First-principles data

trigonal Na2SnP2O8 (space group P-3, #147)
functional: r2SCAN
volume per atom: 13.3 Å³ per atom

Ba6P2NBr3 (space group C2/m)
functional: r2SCAN+rVV10
volume per atom: 34.1 Å³ per atom

monoclinic Ga3Ni2La3 (space group C2/m, #12)
functional: r2SCAN
volume per atom: 22.3 Å³ per atom

triclinic C14H12CuN2O10 (space group P-1, #2)
functional: r2SCAN+rVV10
volume per atom: 9.4 Å³ per atom

Cs2SrP4O12 (space group I-4)
functional: r2SCAN
volume per atom: 17.0 Å³ per atom

hexagonal InMg15 (space group P-6m2, #187)
functional: r2SCAN
volume per atom: 22.5 Å³ per atom

hexagonal CdBaOS (space group P63mc, #186)
functional: r2SCAN
volume per atom: 23.9 Å³ per atom

monoclinic Tl2LiK3I6 (space group C2/m, #12)
functional: r2SCAN+rVV10
volume per atom: 40.1 Å³ per atom

tetragonal Ir4MgSr2Ge3 (space group P-4m2, #115)
functional: r2SCAN
volume per atom: 19.0 Å³ per atom

orthorhombic CdAgNa2Cl5 (space group Cmc21, #36)
functional: r2SCAN+rVV10
volume per atom: 23.7 Å³ per atom

Y2Co17H3 (space group R-3m)
functional: r2SCAN
volume per atom: 11.0 Å³ per atom

monoclinic GaAg3Br2F6 (space group C2/m, #12)
functional: r2SCAN
volume per atom: 16.4 Å³ per atom